Crystal & Space group & Case & Method & Result \\
\hline
RhPdAs & P4/nmm & - & r²SCAN & N(E) within ~0.2 eV of E$_F$ 0.144 states/eV per atom \\
Y$_3$Au$_2$Ga(1 1 0) surface & P4/mmm & 5.0 Å film & GGA-PBEsol & N(E) within ~0.2 eV of E$_F$ 1.339 states/eV per atom \\
Zn$_2$Ga$_2$Al$_3$(1 0 0) surface & C2/m & 17.1 Å film & r2SCAN+SOC & N(E) within ~0.2 eV of E$_F$ 0.335 states/eV per atom \\
La$_2$ScTiO$_6$(0 1 0) surface & P2$_1$/c & 11.3 Å film & GGA-PBEsol & N(E) within ~0.2 eV of E$_F$ 0.202 states/eV per atom; spin polarization near E$_F$ 76.53 %; highest spin magnetic moment among all atomic sites 0.516 μ_B \\
CaZn$_2$Sn$_2$ & I4/mmm & - & WC & N(E) within ~0.2 eV of E$_F$ 0.218 states/eV per atom \\
Ga$_3$NPSb & Imm2 & - & HSE & N(E) within ~0.2 eV of E$_F$ 0.154 states/eV per atom \\
Au$_2$Ag$_3$(0 0 1) surface & Immm & 14.3 Å film & r²SCAN & N(E) within ~0.2 eV of E$_F$ 0.265 states/eV per atom \\
TaNbVW & - & (110)-oriented slab, about 11 Å thick & GGA-PBEsol & N(E) within ~0.2 eV of E$_F$ 1.192 states/eV per atom \\
Cr$_2$NbMoN$_4$ & P3m1 & - & HSE & N(E) within ~0.2 eV of E$_F$ 0.376 states/eV per atom \\
CaPtGe(0 0 1) surface & P2$_1$3 & 12.9 Å film & r²SCAN & N(E) within ~0.2 eV of E$_F$ 0.431 states/eV per atom \\
Eu5Pd2 & C2/c & (001) surface, 7.6 Å film & r²SCAN & N(E) within ~0.2 eV of E$_F$ 0.993 states/eV per atom; spin polarization near E$_F$ 34.30 %; highest spin magnetic moment among all atomic sites 7.019 μ_B \\
half-Heusler ZrNiBi(1 1 0) surface & - & 4.4 Å film & r2SCAN+rVV10 & N(E) within ~0.2 eV of E$_F$ 1.558 states/eV per atom \\